Calculated properties

CH₂CCH(a) → CH₂C(a) + CH(a) on the iridium (111) surface by RPBE//rev-vdW-DF2 → Ea from the adsorbed reactant 0.81 eV
the reaction AlCpCl2* → AlCpCl* + Cl* on Al-terminated RuAl(100) by rev-vdW-DF2 (remark: this method missed its lab check; the top lies below the separated reactants or products) → Ea from the adsorbed reactant 0.41 eV, transition-state energy referenced to the vapour-phase reactant -2.04 eV